Simulation summary

crystal & symmetry & system & functional & remark & result & experiment \\
\hline
Na$_{2}$MgSi & P6$_{3}$/mmc, no. 194 & - & r2SCAN with independent particles and r2SCAN's gap, where absorption reaches 1 per μm & by direct transitions alone, 0.51 eV above the indirect gap & photon energy at which absorption reaches 1 per μm 0.73 eV & - \\
LuGaGe & Cmcm, no. 63 & - & r2SCAN meta-GGA & - & formation energy -0.58 eV per atom & - \\
SbO(PO$_{4}$) & C2/c, no. 15 & - & HSE06 hybrid DFT & - & calculated band gap 4.94 eV & - \\
Ba$_{2}$HfZrO$_{6}$ & P4/mmm, no. 123 & - & DD-r2SCANH with spin-orbit coupling & - & calculated band gap 5.80 eV & - \\
LaB$_{6}$ & Pm-3m, no. 221 & - & r2SCAN meta-GGA & - & phonon-limited resistivity at 300 K along the best direction in r2SCAN 7.10 μΩ cm; ratio of the highest to the lowest resistivity by direction in r2SCAN 1; phonon-limited resistivity at 77 K by Ziman's formula in r2SCAN 0.99 μΩ cm; rise of the phonon-limited resistivity with temperature at 300 K in r2SCAN 0.45 % per K; Drude lifetime of the electrons at 300 K 22.5 fs; plasma energy in r2SCAN 5.54 eV & plasma energy 4.2 eV (single crystal, conduction electrons, free-electron part of permittivity zero, Kramers-Kronig of reflectivity) \\
rock-salt SnAs & Fm-3m & - & r2SCAN meta-GGA & - & volume 23.8 Å³ per atom & - \\
Mg$_{2}$SnSiP$_{4}$ & I-4, no. 82 & - & r2SCAN meta-GGA & - & density 2.90 g/cm³; energy above competing phases 4 meV/atom; cohesive energy 3.58 eV/atom & - \\
BaS$_{3}$ & P-42$_{1}$m, no. 113 & gap: HSE06, wavelength: 589, thickness: 500 & r2SCAN meta-GGA & - & calculated Kane energy of the transition across the least direct gap 0.73 eV & - \\
CuAu-ordered CuGaS$_{2}$ & P-4m2, no. 115 & carriers: electrons & a thermal average over PBEsol's bands (fitted to HSE06's, with spin-orbit coupling) & - & electrons' conductivity mass on HSE06's bands 0.213 mₑ & - \\
BaSrPd$_{2}$H$_{4}$ & P4/mmm, no. 123 & - & r2SCAN meta-GGA & - & volume 14.5 Å³ per atom & - \\
La2NBr2F & Ibam & - & DD-r2SCANH with spin-orbit coupling & - & excess of the least direct gap over the band gap by DD-r2SCANH 0.00 eV & - \\
CuAs & P63/mmc & - & r2SCAN+rVV10 & - & density 7.37 g/cm³; energy above competing phases 44 meV/atom; cohesive energy 3.55 eV/atom; states at Fermi level 0.42 per eV per atom & - \\
HfTiSi & I4/mmm, no. 139 & - & DFT (PBEsol) & - & magnetic moment 0.00 μB per atom & - \\
Cs2PdI4Br2 & #44 & - & r2SCAN+rVV10 & - & volume 37.7 Å³ per atom & - \\
Sn$_{2}$OClF & Cmme, no. 67 & - & HSE06 hybrid DFT & - & calculated least direct gap 2.60 eV & - \\
1T-PtTe$_{2}$ & - & - & phonons alone in PBEsol, at 300 K & - & mean free path of electrons at 300 K 10.2 nm & - \\